{"compound": "monoclinic In2K3RbCl6", "space_group": "C2/m, monoclinic", "method": "r²SCAN+rVV10", "distance to the convex hull [meV atom⁻¹]": 64, "atomization energy per atom [eV per atom]": 3.22, "calculated density [g/cm³]": 2.83}